Calculated properties

| Formula | Space group | Functional | Remark | net magnetization [μB/atom] |
|---|---|---|---|---|
| SbSi3Te6 | P2_1/m | r²SCAN+rVV10 | - | 0.00 |
| CaCd3Zn8Te12 | P1 | HSEsol | - | 0.00 |
| NbAl | Cmmm | r2SCAN | - | 0.00 |
| La17TmSc6O36 | P1 | HSE06 | 4f moments left out | 0.00 |
| HgAl2Se2 | R-3m | rev-vdW-DF2 | - | 0.00 |
| Cu3SI | P21 | r²SCAN+rVV10 | - | 0.00 |
| Zr15MnSi16 | C2 | r2SCAN | the magnetic order is undecided | 0.11 |
| Zr3Ni3C | Fd-3m | r2SCAN | - | 0.00 |
| Na2LaIO6 | R-3 | HSE06 | - | 0.00 |
| PrPdSb | P63/mmc | PBEsol | 4f moments left out | 0.00 |
| CaRe2O8 | P-3m1 | r²SCAN+rVV10 | - | 0.00 |
| CoNiAs2 | P-3m1 | r2SCAN | the magnetic order is undecided | 0.00 |